First-principles data

formula; system; theory; remark; core-level W 4f7/2 binding energy (from the Fermi level, calibrated to one measured line) [eV]; core-level W 4f7/2 binding-energy shift (relative to the substrate's own line) [eV]
clean W(110); "surface W atom (bonded to 10 W, and to Co of the adsorbate; level with the adsorbate-free surface's top heavy atom; one of 4 alike) beside the adsorbed product of the step CoCp2 → Co(C5H5)* + C5H5*, adsorbed at a surface density of 0.88 × 10¹⁴ per cm²"; RPBE ΔSCF on r²SCAN+rVV10 geometries; "its lab check passed, but had no case like this; the product may have lower forms"; 31.24; -0.15